DFT (LDA) run on rutile phase of TiO2, (110) film clamped to the lattice of WO2, space group Imma, the ideal rutile cell's axes a ≤ b, single domain at 0 K and fixed strain (remark: the same calculation in r2SCAN+rVV10 missed its lab check; undoped rutile TiO2 comes out much too soft) finished: out-of-plane differential permittivity averaged over fields from −1 to +1 MV/cm = 57.5, out-of-plane ΔP at 1 MV/cm = 5.00 μC cm⁻², capacitive energy density at 1 MV/cm (E ⊥ film plane) = 2.48 J/cm³
scalar-relativistic r2SCAN run on As + Ta system (two neutral atoms in free space), energies in the center-of-mass system, collision at zero impact parameter, lowest state found (remark: not checked against measurements) finished: distance of closest approach at 300 eV = 0.896 Å, distance of closest approach at 1000 eV = 0.667 Å, distance of closest approach at 3000 eV = 0.4919 Å